Al(CH3CH(CH2)CH3)(acac) adsorbed on Al/Ir-terminated IrAl(110) (acac: acetylacetonate) was studied in rev-vdW-DF2, where its minimum bond length from adsorbed-species aluminum to surface iridium equals 2.51 Å, its shortest Al_ads–Al_surf distance equals 2.75 Å, its minimum bond length from adsorbed-species carbon to surface iridium equals 2.21 Å, its minimum bond length from adsorbed-species oxygen to surface aluminum equals 1.86 Å, its length of the Al–C bond in the adsorbed state equals 1.97 Å and its maximum C–C bond distance in the adsorbate equals 1.54 Å.